Calculated properties

r2SCAN+rVV10 predicts that CsAuS (space group Cmcm) has a quadrupole coupling size (Au) of 743 MHz and a highest NQR line (Au) of 372 MHz.
r2SCAN predicts that BaIr2Zn2B (space group P4/mmm) has a quadrupole coupling size (Ir) of 466 MHz and a highest NQR line (Ir) of 244 MHz.
r2SCAN gives Ca8CuZn2 (space group C2/m) a quadrupole coupling size (Zn) of 7.37 MHz and a highest NQR line (Zn) of 2.17 MHz.
r2SCAN predicts that SrLa2MgIr (space group P4/mmm) has a quadrupole coupling size (La) of 43.6 MHz and a highest NQR line (La) of 9.24 MHz.
r2SCAN+rVV10 gives Ba2AuBi5 (space group I4mm) a quadrupole coupling size (Au) of 243 MHz and a highest NQR line (Au) of 121 MHz.
r2SCAN predicts that Ba8SrIn2 (space group Imm2) has a quadrupole coupling size (In) of 85.8 MHz and a highest NQR line (In) of 14.3 MHz.
r2SCAN+rVV10 predicts that BiInS2 (space group P21/m) has a quadrupole coupling size (In) of 131 MHz and a highest NQR line (In) of 21.1 MHz.
r2SCAN gives NiAu2Sn4 (space group R-3m) a quadrupole coupling size (Au) of 107 MHz and a highest NQR line (Au) of 53.4 MHz.
r2SCAN gives CoNi4Ir (space group P-1) a quadrupole coupling size (Ir) of 21.6 MHz and a highest NQR line (Ir) of 10.9 MHz.
r2SCAN predicts that ZrIrPdCu (space group Pmmm) has a quadrupole coupling size (Ir) of 422 MHz and a highest NQR line (Ir) of 221 MHz.
r2SCAN gives Ca2Ag3AuGa4 (space group P-4m2) a quadrupole coupling size (Au) of 25.8 MHz and a highest NQR line (Au) of 12.9 MHz.
r2SCAN+rVV10 gives Cs3AuS2 (space group R-3c) a quadrupole coupling size (Au) of 804 MHz and a highest NQR line (Au) of 402 MHz.
r2SCAN predicts that Sr2IrPtN (space group P4/mmm) has a quadrupole coupling size (Ir) of 1245 MHz and a highest NQR line (Ir) of 623 MHz.
r2SCAN gives BaSr2Re2O9 (space group R-3m) a quadrupole coupling size (Sr) of 4.36 MHz, a highest NQR line (Sr) of 0.726 MHz, a field gradient Vzz (Re) of -2.18 ×10²¹ V/m², a field gradient's asymmetry (Re) of 0.45, a quadrupole coupling size (Re) of 102 MHz and a highest NQR line (Re) of 29.7 MHz.
r2SCAN predicts that VMoIrPt (space group Pmmm) has a quadrupole coupling size (Mo) of 0.608 MHz, a highest NQR line (Mo) of 0.166 MHz, a field gradient Vzz (Ir) of -3.20 ×10²¹ V/m², a field gradient's asymmetry (Ir) of 0.64, a quadrupole coupling size (Ir) of 63.2 MHz and a highest NQR line (Ir) of 33.7 MHz.
r2SCAN+rVV10 gives LiAuI4 (space group P21/c) a quadrupole coupling size (Au) of 62.6 MHz and a highest NQR line (Au) of 33.9 MHz.
r2SCAN+rVV10 gives Li2HgGeSe4 (space group I-42m) a quadrupole coupling size (Hg) of 94.9 MHz and a highest NQR line (Hg) of 47.4 MHz.
r2SCAN predicts that BaAu2Ga5 (space group Immm) has a quadrupole coupling size (Au) of 104 MHz and a highest NQR line (Au) of 52.3 MHz.
r2SCAN predicts that CaIrCuSi2 (space group I-4m2) has a quadrupole coupling size (Ir) of 264 MHz and a highest NQR line (Ir) of 132 MHz.
r2SCAN+rVV10 predicts that Sr2CoIr (space group R3m) has a quadrupole coupling size (Ir) of 53.1 MHz and a highest NQR line (Ir) of 26.5 MHz.
r2SCAN gives TiIrPdAl (space group I-4m2) a quadrupole coupling size (Ir) of 215 MHz, a highest NQR line (Ir) of 108 MHz, a field gradient Vzz (Pd) of -0.98 ×10²¹ V/m², a quadrupole coupling size (Pd) of 15.6 MHz and a highest NQR line (Pd) of 4.67 MHz.
r2SCAN gives Ba2Ir2Ga (space group C2/c) a quadrupole coupling size (Ir) of 459 MHz and a highest NQR line (Ir) of 241 MHz.
r2SCAN predicts that LaAu2Si2 (space group I4/mmm) has a quadrupole coupling size (Au) of 162 MHz, a highest NQR line (Au) of 81.2 MHz and a field gradient Vzz (Si) of 0.96 ×10²¹ V/m².
r2SCAN predicts that Ca2Ir2Si2B (space group C2/m) has a quadrupole coupling size (Ir) of 124 MHz, a highest NQR line (Ir) of 70.8 MHz, a field gradient Vzz (B) of -2.48 ×10²¹ V/m² and a field gradient's asymmetry (B) of 0.30.